First-principles data

At the PBEsol on HSE06 geometries level, a pair made of indium incorporated on the gallium sublattice and the fluorine interstitial in GaN (charge 0, spin 1/2, about C1 symmetry, nucleus: Ga with 4 N at 1.90 to 1.93 Å, 1.9 Å from the atom with the most spin) (remark: this charge is never the stable one; the isotropic part lacks core polarization) shows an isotropic hyperfine parameter a(⁶⁹Ga) of -93.8 MHz and a dipolar hyperfine coupling T(⁶⁹Ga) (A∥ = A_iso + 2T) of 1.62 MHz.

According to PBEsol on HSE06 geometries, a pair made of calcium incorporated on the gallium sublattice and hafnium incorporated on the gallium sublattice in monoclinic Ga2O3 (charge +1, spin 1/2, on the Ga site with 6 O at a mean 2.00 Å and the Ga site with 6 O at a mean 2.00 Å, about C1 symmetry, nucleus: Ga with 6 O at 1.93 to 2.07 Å, 2.07 Å from the atom with the most spin) (remark: the isotropic part lacks core polarization) has an isotropic hyperfine parameter a(⁶⁹Ga) of -36.6 MHz and a dipolar hyperfine coupling T(⁶⁹Ga) (A∥ = A_iso + 2T) of -0.35 MHz.